DFT results

formula & space group & case & theory & remark & result \\
\hline
antiferrodistortive SrTiO$_3$ & - & chromium at the titanium position (CrTi), charge 0, spin 1, about C1 symmetry, nucleus: Cr with 6 O at 1.80 to 2.01 Å, part of the defect and with the most spin & PBEsol on HSE06 geometries & some of the distortion may be the host's own & net spin on the atom (in its Voronoi cell) 1.731 electrons \\
polar orthorhombic (Pca21) Hf0.5Zr0.5O2 with Be on 3.12% of the cation sites and compensating vacancies on 1.56% of the O sites & - & (111) film at 0% biaxial strain, one quasi-random Zr16Hf15BeO63 cell, uniform polarization reversal with the polar and spacer layers swapping roles & PBEsol & not checked against measurements & switching barrier 48.6 meV per formula unit; energy of the reversed state relative to the start, with the dopants left in place 5.7 meV per formula unit; spontaneous polarization (half the charge switched along c) 47.9 μC/cm² \\
clean Ag(111) & - & reaction MoCl5 → MoCl4* + Cl* (dissociative adsorption), 1.15 nm² cell & r2SCAN+rVV10 & - & Bader charge of the reacting Mo atom at the transition state 1.54 e; Bader charge of the reacting Cl atom at the transition state -0.55 e \\
Hf$_{0.5}$Zr$_{0.5}$O$_2$ in the centrosymmetric orthorhombic Pbcn structure with lanthanum substituting for 3.12% of the cations and hydrogen for 1.56% of the anions & - & stress-free, one quasi-random Zr16Hf15LaO63H cell & r2SCAN+rVV10 & not checked against measurements & energy relative to the polar Pca21 phase 87.2 meV per formula unit \\
ScAl$_7$N$_8$ & #8 & gold at the aluminum position (AuAl), an ordered alloy, on the 2a site with 4 N neighbours at a mean 1.91 Å & DD-RSH-CAM & - & distance from the Au atom to its nearest neighbour, N (charge -1) 2.15 Å; displacement of the Au atom from the lattice site (charge -1) 0.11 Å; distance from the Au atom to its nearest neighbour, N (charge -2) 2.25 Å; displacement of the Au atom from the lattice site (charge -2) 0.19 Å \\
Si vacancy containing added H near the interface of Si$_3$N$_4$ with the (001) face of Si & - & 1.2 Å into the Si from interface 1 & HISS & one site in one model; includes a wider rearrangement of the stack; the carrier is trapped on other atoms nearby; not checked against measurements & binding energy (positive if bound) relative to a free H atom (charge -1 before and after) 4.14 eV; binding energy (positive if bound) relative to a free H atom (charge -2 before and after) 1.38 eV; binding energy (positive if bound) relative to a free H atom (Fermi level at mid-gap of Si) 4.14 eV; binding energy (positive if bound) relative to a free H atom (Fermi level at the CBM of Si) 4.10 eV \\
TiSi & #62 & cadmium at the titanium position (CdTi) & RPBE on r2SCAN geometries & not checked against measurements & solution energy (against bulk Cd and bulk Ti) 3.73 eV \\
Ni2Si & Pnma & Ir on Si's site & r2SCAN & not checked against measurements & solution energy (against bulk Ir and bulk Si) 2.67 eV \\